Crystal & Space group & Functional & Remark & Energy of mixing from CdSe and HgSe in the Fm-3m structure [meV/atom] \\
\hline
cubic ordered Cd$_{0.75}$Hg$_{0.25}$Se & Pm$\bar{3}$m & DFT-HSE06 & doubtful: the cell and its end members may not have kept one structure & 2.248 \\
tetragonal ordered Cd$_{0.5}$Hg$_{0.5}$Se & P4/mmm & mBEEF & doubtful & 1.135 \\